{"compound": "Ag16Hg7Sn8WSe32", "space_group": "#1", "method": "r2SCAN+rVV10", "volume [Å3/atom]": 27}
{"compound": "Cu2ZnSiSe2S2", "space_group": "Pc", "system": "(10-1) surface", "method": "r²SCAN", "specific surface energy [J/m²]": 0.5}
{"compound": "Li2BaGeTe4", "space_group": "#121", "method": "DD-r2SCANH with spin-orbit coupling", "DD-r2SCANH minimum direct gap minus fundamental gap [eV]": 0.00}
{"compound": "Mg2SnGeN4", "space_group": "#31", "method": "HSE06", "high-frequency dielectric constant": 4.83, "wavenumber of the lowest optical phonon at the Γ point [cm⁻¹]": 109, "maximum phonon frequency ω_max at Γ (with NAC) [cm⁻¹]": 792}
{"compound": "SrLa2Se4", "space_group": "#122", "method": "r2SCAN+rVV10", "shear modulus [GPa]": 34, "modulus of elasticity in tension [GPa]": 87}
{"compound": "Rb2PdSe2", "space_group": "#71", "method": "r²SCAN", "remark": "with a line 71% as strong at 161 cm⁻¹", "frequency of the most intense Raman mode above 50 cm⁻¹ [cm⁻¹]": 191}
{"compound": "TlAg2GaTe4", "space_group": "#82", "method": "HSE06+D3", "calculated electronic band gap [eV]": 0.8}
{"compound": "In2TeSe2(101) surface", "space_group": "#109", "method": "r2SCAN+rVV10", "specific surface energy [J/m²]": 0.5}
{"compound": "Hf4MoIr3", "space_group": "I4/mmm", "method": "r²SCAN", "density [g/cm³]": 16.53, "decomposition energy (negative if stable) [meV per atom]": 3, "atomisation energy per atom [eV per atom]": 7.43, "density of states at the Fermi energy [per eV per atom]": 0.34}
{"compound": "double perovskite Pb2MgTeO6", "space_group": "#225", "method": "HSE06 with spin-orbit coupling where it matters, at 300 K", "conduction-band DOS effective mass from HSE06 [mₑ]": 0.78}
{"compound": "Ho2CoAl8", "space_group": "P4/mmm", "system": "interstitial H", "method": "r²SCAN", "remark": "in a cell of 22 atoms", "binding energy Eb of one inserted H atom [eV]": -0.29, "volume change on inserting one H atom [Å³]": 2.2}
{"compound": "BeInAlTe4", "space_group": "#82", "method": "r2SCAN+rVV10", "magnetic moment [μB per atom]": 0.0}
{"compound": "LiGeSbTe3", "space_group": "P1", "method": "r2SCAN+rVV10", "magnetic moment [μB per atom]": 0.0}
{"compound": "Bi2(SO4)3", "space_group": "C2/c", "method": "HSE06", "calculated electronic band gap [eV]": 6.0}
{"compound": "wurtzite-derived cadmium germanium nitride", "method": "r²SCAN", "density [g/cm³]": 6.74, "decomposition energy (negative if stable) [meV per atom]": -7, "atomisation energy per atom [eV per atom]": 3.74}
{"compound": "silicon monotelluride", "space_group": "#36", "method": "r²SCAN", "volume [Å3/atom]": 30}
{"compound": "CsTlO", "space_group": "C2/m", "system": "gap: HSE06, wavelength: 589, thickness: 500", "method": "r²SCAN", "calculated Kane energy EP of the lowest direct interband transition [eV]": 0.56}
{"compound": "Sr2Pd3Sb3", "space_group": "#71", "method": "r²SCAN", "magnetic moment [μB per atom]": 0.0}
{"compound": "Ti3Cu2O", "space_group": "P4132", "system": "(110) surface", "method": "r²SCAN", "energy of hydrogen adsorption with the regularized-restored SCAN (r²SCAN) functional [eV]": -1.108}
{"compound": "La3Sc", "space_group": "#221", "method": "r2SCAN+rVV10", "crystal elongation from the Wulff construction": 1, "flatness of the Wulff construction": 1, "area-weighted mean surface energy from the Wulff construction [J/m²]": 1.035, "formation energy ΔEf for a 5 nm crystallite [eV per atom]": 0.311, "Wadell sphericity of the Wulff polyhedron": 0.96}
{"compound": "Ca3Mg4Au4(011) surface", "space_group": "#71", "method": "RPBE", "E_ads(H) from RPBE [eV]": -0.032, "energy of adsorption of CO (GGA-RPBE) [eV]": -0.41, "ΔE(*H) − ΔE(*CO) (GGA-RPBE) [eV]": 0.37}
{"compound": "Th2ScGa2", "space_group": "P4/mbm", "method": "r²SCAN", "shear modulus [GPa]": 47, "modulus of elasticity in tension [GPa]": 118}
{"compound": "spinel CuAl5S8(210) surface", "method": "r²SCAN", "specific surface energy [J/m²]": 0.7}
{"compound": "LaIn4", "space_group": "#74", "method": "r²SCAN", "magnetic moment [μB per atom]": 0.0}
{"compound": "hollandite-type KAlTi3O8", "space_group": "#8", "method": "r²SCAN", "density [g/cm³]": 3.83, "decomposition energy (negative if stable) [meV per atom]": 24, "atomisation energy per atom [eV per atom]": 6.37}
{"compound": "CuGePS", "space_group": "Pca21", "method": "HSE06", "ΔEf [eV per atom]": -0.3}
{"compound": "rock-salt scandium mononitride", "space_group": "#225", "method": "r²SCAN", "magnetic moment [μB per atom]": 0.0}
{"compound": "NbP", "space_group": "I41md", "system": "interstitial He", "method": "r²SCAN", "binding energy Eb of one inserted He atom [eV]": -3.31, "volume change on inserting one He atom [Å³]": 4.6, "change in total magnetic moment of the cell on adding one He atom [μ_B]": 0.00}
{"compound": "Ni3Pt4Ga", "space_group": "#139", "method": "LDA", "remark": "the magnetic order is undecided", "magnetic moment [μB per atom]": 0.2}
{"compound": "Cu2CdGeTe2Se2", "space_group": "#5", "method": "r²SCAN", "ΔEf [eV per atom]": -0.3}
{"compound": "Ho5ZnIn4(215) surface", "space_group": "#123", "method": "r²SCAN", "E_vac − EF [eV]": 3.4}
{"compound": "chalcopyrite MgSnSb2", "method": "r2SCAN+rVV10", "density [g/cm³]": 4.68, "decomposition energy (negative if stable) [meV per atom]": 22, "atomisation energy per atom [eV per atom]": 2.91}